Calculated properties

| Crystal | Symmetry | Case | Functional | Displacement of the Li atom from the lattice site (charge +1) [Å] |
|---|---|---|---|---|
| Si$_{2}$ON$_{2}$ (disilicon dinitride oxide) | Cmc2$_{1}$, #36 | Li substitutional on Si | HSE06 | 2.51 |